Q: What does LAK on r²SCAN geometries give for an O atom (bonded to 1 In, 1 Ga and 1 Zn; 2.27 Å from the defect) at an O vacancy holding one H (charge -1; as H on metal; the missing O was bonded to 1 In, 1 Ga and 2 Zn; nearest metals Zn at 1.7 Å, Ga at 2.0 Å, Zn at 2.3 Å, In at 2.5 Å and Zn at 3.2 Å) in amorphous InGaZnO4 of low density (4.75 g/cm³) (remark: such values missed their lab check; a learned potential made the glass; it may ionize in a larger cell; metals trap two of the electrons, and in HSE06 such forms are almost never as stable as charge +1)?
A: The oxygen-17 quadrupolar coupling C_Q is 4.65 MHz.